Ca₃(SeO₃)₂I₂ (No. 15) by r²SCAN -> mean Bader basin volume (Ca) 12.8 Å³, mean Bader basin volume (Se) 16.2 Å³, mean Bader basin volume (I) 45.2 Å³, mean Bader basin volume (O) 14.8 Å³
YCo₂RuGa₄ (No. 166) by r²SCAN -> mean Bader basin volume (Y) 16.4 Å³, mean Bader basin volume (Co) 14.7 Å³, mean Bader basin volume (Ru) 16.4 Å³, mean Bader basin volume (Ga) 15.5 Å³
C10H15N3O2 (P2/c) by r2SCAN+rVV10 -> mean Bader basin volume (C) 9.1 Å³, mean Bader basin volume (H) 5.9 Å³, mean Bader basin volume (O) 16.4 Å³, mean Bader basin volume (N) 11.5 Å³
NaBiCr₂O₈ (No. 119) by r²SCAN -> mean Bader basin volume (Na) 8.0 Å³, mean Bader basin volume (Bi) 16.1 Å³, mean Bader basin volume (Cr) 7.1 Å³, mean Bader basin volume (O) 15.9 Å³
Fe₂Si (No. 123) by r²SCAN -> mean Bader basin volume (Fe) 10.8 Å³, mean Bader basin volume (Si) 10.6 Å³
MgMnVS₄ (No. 44) by r²SCAN -> mean Bader basin volume (Mg) 6.4 Å³, mean Bader basin volume (Mn) 10.2 Å³, mean Bader basin volume (V) 9.8 Å³, mean Bader basin volume (S) 27.0 Å³
Y₂NiCu₃Al₄ (No. 115) by r²SCAN -> mean Bader basin volume (Y) 15.8 Å³, mean Bader basin volume (Ni) 21.6 Å³, mean Bader basin volume (Cu) 24.1 Å³, mean Bader basin volume (Al) 10.8 Å³
Y3Rh4In (P4/mmm) by r²SCAN -> mean Bader basin volume (Y) 14.0 Å³, mean Bader basin volume (Rh) 22.8 Å³, mean Bader basin volume (In) 18.0 Å³
NbRhPdPt (No. 119) by r²SCAN -> mean Bader basin volume (Nb) 12.2 Å³, mean Bader basin volume (Rh) 15.5 Å³, mean Bader basin volume (Pd) 15.1 Å³, mean Bader basin volume (Pt) 17.9 Å³
Dy₆Ni₂Sn (No. 71) by r²SCAN -> mean Bader basin volume (Dy) 22.7 Å³, mean Bader basin volume (Ni) 24.5 Å³, mean Bader basin volume (Sn) 41.3 Å³
LaPd (No. 62) by r²SCAN -> mean Bader basin volume (La) 23.6 Å³, mean Bader basin volume (Pd) 27.5 Å³
Ta₂Nb₅Mo (No. 139) by r²SCAN -> mean Bader basin volume (Ta) 18.8 Å³, mean Bader basin volume (Nb) 16.8 Å³, mean Bader basin volume (Mo) 19.4 Å³
CoRh₅ (No. 123) by r²SCAN -> mean Bader basin volume (Co) 10.3 Å³, mean Bader basin volume (Rh) 14.0 Å³
NiScF₅ (No. 15) by r2SCAN+U -> mean Bader basin volume (Ni) 9.0 Å³, mean Bader basin volume (Sc) 8.2 Å³, mean Bader basin volume (F) 14.4 Å³
TaFeNi14 (P4/mmm) by r²SCAN -> mean Bader basin volume (Ta) 12.1 Å³, mean Bader basin volume (Fe) 10.1 Å³, mean Bader basin volume (Ni) 11.0 Å³
YPd₂Au₄ (No. 139) by r²SCAN -> mean Bader basin volume (Y) 15.0 Å³, mean Bader basin volume (Pd) 16.0 Å³, mean Bader basin volume (Au) 20.5 Å³